## WNiAl2 (space group Fm-3m)
DFT (r2SCAN) results
length of lattice vector a: 6.013 Å

## HgZnSeTe (space group P4̄m2, #115), gold substitutional on zinc (Au_Zn) (next to 4 Se), 1 out of 8
AM05 results
remark: doubtful: it includes the strain energy of another functional's geometry
substitution energy: 2.0 eV

## Ga2B2P3Sb (space group P1), Si substituting for P (site 2 of 6), 1 in 12
DFT (r2SCAN) results
length of lattice vector a: 3.588 Å
b lattice parameter: 8.378 Å
cell length c: 9.639 Å
mean dopant–nearest-neighbour distance: 2.007 Å
lattice volume change on a per-atom basis: 0.160 %

## MnCuGa intermetallic (space group P6₃/mmc, #194), (112̄0) facet, d_slab = 8.2 Å
SevenNet-0 (machine-learned potential) results
E_surf: 1.1 J/m²